First-principles data

Nd2La5O10 (R-3m); DFT (r2SCAN); volume per atom: 16.4 Å³/atom
Zr13Hf25Bi2Ge12O104 (I-4); DFT (r2SCAN); net spin moment: 0.00 μ_B/atom
La2O3 (Pbcn); DFT (r2SCAN); computed band gap E_g: 4.42 eV [experiment: La2O3 (P-3m1): band gap = 5.4 eV]
Sc4Ag3Zn3 (P4/mmm), (105) surface; DFT (r2SCAN); E_vac − E_F: 3.90 eV
Ba3Ir2O9 (R-3c); r²SCAN+rVV10; ρ: 7.81 g/cc; energy relative to competing phases: -32 meV atom⁻¹; cohesive energy: 5.36 eV/atom
Sn2S3 (R-3); r²SCAN+rVV10; formation enthalpy: -0.42 eV/atom [experiment: Sn2S3 (Pnma): formation enthalpy = -263.59 kJ/mol (298 K)]
layered LiCrO2 (R-3m); hybrid DFT (HSE06); computed lowest direct bandgap: 5.01 eV
YAlO3 (P63cm); DFT (r2SCAN); bulk modulus K: 181 GPa [experiment: YAlO3 (Pnma): bulk modulus = 192 GPa]
Ba2ON3F (C2/c); r²SCAN+rVV10; formation enthalpy: -1.88 eV/atom
beta-Sn (I41/amd); r²SCAN+rVV10; Wulff-averaged surface energy: 0.67 J m-2; percentage of total facet area from the dominant form in the equilibrium morphology: 22 %; flatness of the Wulff polyhedron: 1.09; equilibrium crystal shape (ECS) elongation: 1; sphericity Ψ of the equilibrium particle shape: 0.98; energy of formation of a 5 nm nanocrystal: 0.211 eV/atom [experiment: mean surface energy = 0.685 J/m² (solid-vapour, at the melting point)]
Pt5HgBa12O18 (P-1); hybrid DFT (HSE06); volume per atom: 17.8 Å³/atom
Na2FeAlO4 (Pc); r²SCAN+U; volume per atom: 13.0 Å³/atom
Ni15OsIr2Zn2 (R-3m); DFT (r2SCAN); net spin moment: 0.59 μ_B/atom
Mo2Nb7C8 (C2/m), isolated O impurity; DFT (r2SCAN); ΔH_sol(O on C site): -2.48 eV; enthalpy of solution of O substituting for C at the solubility limit: 1.06 eV; O_C defect relaxation volume ΔV_rel: -0.3 Å^3
ScHfCo2Si2 (Pmn21); DFT (r2SCAN); shear modulus: 97 GPa; Young's modulus of elasticity: 240 GPa
Pb2Hf3C2 (C2/m); DFT (r2SCAN); ρ: 12.32 g/cc; energy relative to competing phases: 62 meV atom⁻¹; cohesive energy: 6.40 eV/atom; Fermi-level density of states: 0.32 per eV per atom
Sn8Ir3Ru (110) surface (Pm-3m); DFT (r2SCAN); surface energy γ: 1.00 J m-2
Ag2SiTe3 (Imm2); r²SCAN+rVV10; volume per atom: 30.0 Å³/atom
Au5MgBa4 (P21/m); DFT (r2SCAN); ρ: 8.27 g/cc; energy relative to competing phases: 38 meV atom⁻¹; cohesive energy: 3.42 eV/atom; Fermi-level density of states: 0.62 per eV per atom
CoZr3Si3 (Cmcm); phonons alone in r²SCAN, at 300 K; r2SCAN electron mean free path at 300 K: 11.9 nm
WPb2CaO6 (P21/c); r²SCAN+rVV10; shear modulus: 31 GPa; Young's modulus of elasticity: 87 GPa
TlCrGeSeS3 (P-1); DFT (r2SCAN); volume per atom: 26.2 Å³/atom
Ga3Zr5 (P63/mcm), interstitial He (He_i); DFT (r2SCAN); E_b of one added He atom: -1.77 eV; V(host + one He atom) − V(host): 5.0 Å^3; total magnetic moment of the cell with one extra He atom relative to the pristine cell: -0.16 μB
Ti2RuO6 (Pmma); DFT (r2SCAN); computed band gap E_g: 0.00 eV